Computed values

1. Mg₂Cd₃Se₂Te₃ [Cm, No. 8], (010)-oriented surface, film 6.7 angstroms in thickness: HSE06 E_vac − E_CBM 3.4 eV